We ran r2SCAN+rVV10 on Mg_Bi in BiSbTe₃ (P2/m) (alloy with ordered site occupancies) and found that its Bader charge of the Mg atom in charge state -1 is 1.62 e.